Calculated properties

Within DFT (PBEsol), Sr2GeMnO6 (space group P-3m1) (at 4.5 GPa) (remark: not the ground state) is found to have a hole mass (harmonic mean over directions) of 2.654 m_e and a largest spin moment on one atom of 2.347 μB.

SnP (space group I4mm) (-3% biaxial strain in the (001) plane, other dimensions held) was studied in r2SCAN meta-GGA, where its density of states within about 0.2 eV of the Fermi level equals 0.219 states/eV per atom and its mean Fermi velocity equals 14.79 10⁵ m/s.

PbSnS2 (space group Pmm2) was studied in LAK (remark: doubtful: the cell may not be fully relaxed), where its volume equals 27.8 Å³ per atom.

Within DFT (PBE), Al2PAs (space group R3m) is found to have a transverse speed of sound in a polycrystal of 3.798 km/s and an elastic Debye temperature of 447.0 K.